| compound | symmetry | case | method | remark | result | experiment |
|---|---|---|---|---|---|---|
| V₂SiO₅ | I4₁/amd | element: Cu | the filling of voids (r²SCAN) | - | copper atoms accommodated per host formula unit 1 | - |
| orthorhombic Ba₂P₂O₇ | - | - | hybrid DFT (HSE06) | - | theoretical minimum direct energy gap 7.04 eV; theoretical band gap with SOC 7.04 eV | - |
| BaB₄Se₇ | Pmn2₁ | - | DFT (r2SCAN) | - | ρ 5.10 g/cm^3; energy above the lowest-energy combination of other phases 21 meV atom⁻¹; cohesive energy per atom 4.28 eV/atom | - |
| Ca3Pd7B2 | R-3m | (10-11) surface | DFT (r2SCAN) | - | surface formation energy 1.35 J m-2 | - |
| ZrIn₃ (0 0 1) | I4/mmm | - | DFT (r2SCAN) | on the ZrIn side of (001), next to Zr | r2SCAN dissociative adsorption energy of NH₃ (adjacent fragments) -0.60 eV | - |
| Sm₂(SeO₃)₃ | P-1 | - | DFT (r2SCAN) | - | ρ 5.34 g/cm^3; energy above the lowest-energy combination of other phases -30 meV atom⁻¹ | - |
| Cu8Mg4Ge4Te15S | Cm | (51-1) surface | DFT (r2SCAN) | - | surface formation energy 0.39 J m-2 | - |
| LiSnCl₃ | R-3 | - | r²SCAN+rVV10 | - | average volume per atom 24.7 Å³ per atom | - |
| Co₃Ga₂Al₂ | R-3m | - | DFT (r2SCAN) | - | largest site-resolved magnetic moment 0.93 μB; saturation magnetization 0.00 T; Fermi-level spin polarization magnitude 0.00 %; energetic preference for ferromagnetism over the lowest-lying alternative ordering -8 meV per magnetic atom | - |
| FePd₇ | I4/mmm | - | DFT (r2SCAN) | - | formation energy -0.11 eV/atom | - |
| TiPdSi (1 0 1) | Pnma | - | DFT (r2SCAN) | - | E_vac − E_F 4.04 eV | - |
| η′-Cu₆Sn₅ (3 1 -4) | - | - | DFT (r2SCAN) | - | surface formation energy 0.86 J m-2 | - |
| MgZnGe₂P₄ (2 1 1) | I-4 | - | DFT (r2SCAN) | - | surface formation energy 0.93 J m-2 | - |
| LaGeS₃ (1 0 0) | P2₁/c | - | r²SCAN+rVV10 | - | surface formation energy 0.56 J m-2 | - |
| Cu₂GeTeSe₂ (0 1 0) | Imm2 | - | r²SCAN+rVV10 | - | E_vac − E_F 4.51 eV | - |
| Nb6Pd7 | R-3m | no spin | DFT (r2SCAN) | - | average volume per atom 16.4 Å³ per atom | - |
| DyFeSi | P4/nmm | - | DFT (r2SCAN) | 4f moments left out | largest site-resolved magnetic moment 2.35 μB; saturation magnetization 0.00 T; Fermi-level spin polarization magnitude 0.00 %; energetic preference for ferromagnetism over the lowest-lying alternative ordering -13 meV per magnetic atom | saturation moment per atom = 1.73 μB (PbFCl type) |
| NaInS₂ | Pna2₁ | - | DFT (r2SCAN) | - | formation energy -1.07 eV/atom | - |
| PdP2 | C2/c | - | hybrid DFT (HSE06) | - | theoretical minimum direct energy gap 1.39 eV; theoretical band gap with SOC 0.99 eV | band gap = 0.65 eV |
| MnCoGa | P3m1 | - | DFT (r2SCAN) | - | ρ 8.25 g/cm^3; energy above the lowest-energy combination of other phases 67 meV atom⁻¹; cohesive energy per atom 3.79 eV/atom; electronic DOS g(E_F) 0.48 per eV per atom | - |
| K2NiF4-type Sr₂TiO₄ | - | Na substitutional on Sr (Na_Sr) | r²SCAN, against HSE06's band edges | - | donor energy level below the bottom of the conduction band 2.70 eV; acceptor charge transition level referenced to the VBM 0.82 eV; depth of the defect's deepest level from the nearer band edge 0.82 eV | - |
| Pr₂MgSi₂ (3 0 1) | P4/mbm | - | DFT (r2SCAN) | - | E_vac − E_F 3.40 eV | - |
| SrAs₂S₄ | P1 | neutral vacant S site (Va_S), S-rich | DFT (r2SCAN) | - | defect formation energy 0.65 eV | - |
| YCuIn (20-21) | P-62m | - | DFT (r2SCAN) | - | surface formation energy 1.28 J m-2 | - |
| Bi24NbSb7Se48 | P1 | - | r²SCAN+rVV10 | - | ρ 6.93 g/cm^3; energy above the lowest-energy combination of other phases 50 meV atom⁻¹; cohesive energy per atom 3.09 eV/atom; electronic DOS g(E_F) 0.00 per eV per atom | - |
| Hg₄CdTeSe₄ | I-4m2 | - | hybrid DFT (HSE06) | - | average volume per atom 30.5 Å³ per atom | - |
| Tb2Zr2O7 | Fd-3m | - | DFT (r2SCAN) | - | average volume per atom 13.2 Å³ per atom | - |
| Sb₂AsS₂ | C2/m | - | QSGW | - | QSGW direct band gap 0.98 eV | - |
| Pd₇Sn₄ | P3₁21 | neutral vacant Sn site (Va_Sn), Sn-rich | DFT (r2SCAN) | - | defect formation energy 1.64 eV | - |
| BaMn₂Ru₄O₁₁ | C2/c | - | DFT (r2SCAN) | - | bulk modulus B_0 177 GPa | - |
| NaBi₄Cu₃W₈O₃₂ (1 0 0) | P-1 | - | DFT (r2SCAN) | perhaps lowered by a distortion | surface formation energy 0.46 J m-2 | - |
| D019 GdAl₃ (20-21) | - | - | DFT (r2SCAN) | - | E_vac − E_F 4.00 eV | - |